The reaction O-H* + Mo(C6H6)2 → O-Mo(C6H6)(C6H6·H)* on TiN(111) surface with a full O monolayer at bulk-continuation N sites, one in three O present as O-H (simulation cell cross-section 0.93 nm²) was studied in r2SCAN+rVV10 (remark: not checked against measurements; a structure isn't fully relaxed), where its reaction energy from the separated reactants to the adsorbed products, with the surface annealed equals 0.19 eV.
The reaction O-H* + Hf(OiPr)4 → O-Hf(OiPr)3* + iPrOH (Hf(OiPr)4 = tetraisopropoxohafnium) on amorphous HfO2 with 6.7 OH per nm² (2.39 nm² cell) was studied in r2SCAN+rVV10 (remark: not checked against measurements; one patch of a glass that a learned potential made), where its ΔE_r for forming the adsorbed products from the non-interacting reactants equals -2.82 eV, its reaction energy between isolated reactants and isolated products equals -1.94 eV, its annealed-surface reaction energy, separated reactants to separated products equals -2.05 eV and its product desorption energy equals 0.87 eV.
Within optB88-vdW//r2SCAN+rVV10, the reaction [C3H4F3S]* + Ru(tmm)(CO)3 → [C3H4F3S]Ru(tmm)(CO)2* + CO (Ru(tmm)(CO)3 = tricarbonyl(trimethylenemethane)ruthenium) at a full inhibitor layer of CF3C2H4SH (bound by CF3C2H4SH → C3H4SF3* + ½ H2; 5.7 per nm²), less one molecule per cell, on clean Ru(0001) surface (simulation cell cross-section 1.57 nm²) (remark: not checked against measurements; other bonds change too; the reference layer relaxed to a lower form) is found to have a ΔE_r for forming the adsorbed products from the non-interacting reactants of -0.18 eV.
The reaction C4H9S* → C4H9* + S* at a full inhibitor layer of butanethiol (bound by BuSH → C4H9S* + ½ H2; 6.5 per nm²) on clean NiAl(110) surface (simulation cell cross-section 0.92 nm²) was studied in optB88-vdW//r2SCAN+rVV10 (remark: r2SCAN+rVV10 missed its lab check on layers' densities and losses; the products may lie far above their lowest places), where its reaction energy ΔE, products in the adsorbed state equals 0.55 eV.